DFT results

NaAuHPS4 [P1] / SevenNet-l3i5 (machine-learned potential) (remark: doubtful: the cell and its end members may not have kept one structure) / formation energy referenced to the P1 phases of Au2HPS4 and Na2HPS4: -1.913 meV/atom
IrCu2Zn [I4/mmm] / r2SCAN / mass density: 12.57 g/cm³ / mean nearest-neighbour (NN) spacing: 2.612 Å / length of lattice vector a: 3.727 Å / c-axis lattice parameter: 7.319 Å / avg. NN distance at the Cu site (12 neighbors): 2.620 Å
Zr3Ag2PdAl3 [P-62m] / OFR2 / electronic density of states near the Fermi level (within about 0.2 eV): 0.485 states/eV per atom
HfFe5 [F-43m], 5 GPa / optPBE-vdW / net spin moment: 1.7 μB per atom
Ti3AuZn2 [P4mm] / PBEsol / mass density: 8.398 g/cm³ / mean nearest-neighbour (NN) spacing: 2.701 Å / length of lattice vector a: 3.195 Å / c-axis lattice parameter: 9.129 Å / avg. NN distance at the Au site (14 neighbors): 2.894 Å
NaLuRuH6 [F-43m], [110]–[001] shear strain: +4.5% / PBEsol (remark: without LO-TO splitting) / top zone-centre optical mode: 1867 cm-1
ZrTiSn2S2Se6 [Cm] / optB88-vdW (remark: doubtful: the cell and its end members may not have kept one structure) / formation energy referenced to the P3m1 phases of TiSnSSe3 and ZrSnSSe3: 2.172 meV/atom
ScGa3Se2Te4 [R3m] / r²SCAN+SOC / electronic density of states near the Fermi level (within about 0.2 eV): 0.305 states/eV per atom